Simulation summary

Na adatom on Rh(110) / DFT (PBEsol) / closest Rh separation at the energetically most favourable adsorption site 3.04 Å / adatom z coordinate at its ground-state site, with the clean surface's topmost atom at z = 0 1.96 Å / Bader charge in the ground-state adsorption site 0.80 e / magnitude of the adatom's Hirshfeld magnetic moment (spin only) at the lowest-energy site 0.00 μ_B
C<sub>2</sub>H<sub>5</sub>* dissociating to C<sub>2</sub>H<sub>4</sub>* + H* on Al/Cu-terminated η2-CuAl(001) (b < c < a) / rev-vdW-DF2 / breaking C-H bond distance at the TS 1.64 Å / rigid-slab imaginary frequency at the first-order saddle point, given as a positive number 1099 1/cm / net Bader charge of the adsorbate at the transition state -1.23 e / zero-point vibrational energy correction to the forward reaction barrier -0.17 eV